First-principles data

When InPt2MgBa in I-4m2, no. 119 is calculated with DFT-PBEsol, the elastic constant C33 is 133.4 GPa, the elastic constant C44 is 25.83 GPa, the Drude ħω_p (rms average over x, y and z) is 4.659 eV, the intraband plasma energy for polarisation parallel to the basal plane is 4.687 eV, the Drude ħω_p (c-axis component) is 4.603 eV and the product of resistivity and electron mean free path, averaged over directions is 15.06 10⁻¹⁶ Ω m². When Ga2ZnLa3 in P4/mmm, no. 123 is calculated with PET-MAD-S 1.6 (machine-learned potential), the lowest zone-center optical phonon frequency (negative if imaginary) is 49.19 cm⁻¹. When AlNaGeO4 in I-4, no. 82 is calculated with DFT-HSE06, the calculated minimum vertical band gap is 6.156 eV. When ScRhAu2 in P4/mmm is calculated with AM05, the mean density of states in a window of roughly ±0.2 eV centred on EF is 0.169 states/eV per atom, the GH is 71.99 GPa, the isotropic Young's modulus in the Voigt–Reuss–Hill (VRH) scheme is 190.3 GPa, the elastic constant C11 is 251.3 GPa, the elastic constant C12 is 137.2 GPa and the elastic constant C13 is 144.8 GPa. We ran DFT-HSE06 on B2 AlY and found that its mean density of states in a window of roughly ±0.2 eV centred on EF is 0.270 states/eV per atom and its ⟨vF⟩ is 7.424 10⁵ m/s. We ran DFT-PBEsol on LaAu2ZnAl in I-4m2 and found that its (ρλ)_c is 15.35 10⁻¹⁶ Ω m². When SnZn2GeO6 in R3, no. 146 is calculated with DFT-r2SCAN (remark: without LO-TO splitting), the maximum zone-center phonon frequency (no LO-TO splitting) is 665 cm⁻¹. When ordered Mg0.5Hg0.5Se in I-42d, no. 122 is calculated with DFT-HSE06, the volume per atom is 27.8 Å^3/atom. We ran MS-B86bl on ZnPb3Se4 in I-42m, no. 121 and found that its electron effective mass m* is 0.56 mₑ. When rock-salt CdSe is calculated with DFT-r2SCAN, the maximum zone-centre vibrational frequency of the computational cell is 158.2 cm⁻¹ and the mean density of states in a window of roughly ±0.4 eV centred on EF is 0.297 states/eV per atom. When Ta2AlC MAX phase in P63/mmc (-2% biaxial strain in the (11-20) plane) is calculated with DFT-r2SCAN (remark: without LO-TO splitting), the maximum zone-center phonon frequency (no LO-TO splitting) is 703 cm⁻¹. When In2FeZr6 in P-62m, no. 189 is calculated with DFT-r2SCAN (remark: without LO-TO splitting), the maximum zone-center phonon frequency (no LO-TO splitting) is 204 cm⁻¹. We ran SCAN on RbY2TlSe4 in P-6m2 and found that its calculated minimum vertical band gap is 2.981 eV. When IrCuK2H6 in P-3m1, no. 164 ((0001) biaxial strain, ε∥ = +1%, ε⊥ = 0) is calculated with MACE-MPA-0+D3(BJ) (machine-learned potential) (remark: without LO-TO splitting), the maximum zone-center phonon frequency (no LO-TO splitting) is 1896 cm⁻¹. When Hf3Zn2In in P4/mmm is calculated with PBEsol+SOC, the mean density of states in a window of roughly ±0.2 eV centred on EF is 0.799 states/eV per atom. We ran PET-OMat-S (machine-learned potential) on Sb2S2Te in C2/m, no. 12 (remark: doubtful: it includes the strain energy of another functional's geometry) and found that its ΔEf is -0.12 eV per atom. When TaTi3O in Pm-3m, no. 221 is calculated with DFT-PBEsol, the lowest zone-center optical phonon frequency (negative if imaginary) is 182.4 cm⁻¹. When TiHfGe2C4 in P3m1, no. 156 is calculated with DFT-HSE06, the bulk modulus is 169 GPa. We ran SG4 on Zn2RhLa3 in P4/mmm, no. 123 and found that its calculated bandgap is 0.00 eV. When SrSiSO6 in P312 is calculated with BEEF-vdW, the lowest zone-center optical phonon frequency (negative if imaginary) is 130.5 cm⁻¹. When B4NP2As in Pmm2, no. 25 is calculated with r2SCAN+rVV10+SOC, the hole effective mass mh* harmonically averaged over directions is 0.285 mₑ. We ran vdW-DF3-opt1 on AlCuZr in P63/mmc, no. 194 and found that its volume per atom is 16.5 Å^3/atom. When ZnTiZr2 in P42/mmc, no. 131 is calculated with DFT-r2SCAN, the mass density is 6.403 g/cm3, the average nearest-neighbor distance is 2.728 Å, the a-axis lattice constant is 5.371 Å, the unit cell dimension c is 5.317 Å and the avg. NN distance at the Zn site (12 neighbors) is 2.992 Å. We ran DFT-PBEsol on SnPbSeTe in R3m, no. 160 and found that its volume per atom is 29.7 Å^3/atom.